Formula, System, Theory, Length of the Hf–O bond to the leaving group [Å], Imaginary frequency magnitude [cm⁻¹]
"3rd TS of Hf-O scission in HfO2 wet etching (etchant H3PO4, water solvent, cluster model Hf(OH)3-OHf(OH)3)", "no further explicit waters, etchant at 1 mol/L, a path on which the metal first binds the new group; at this point: H transfer", B3LYP-D4/C-PCM, 2.124, 630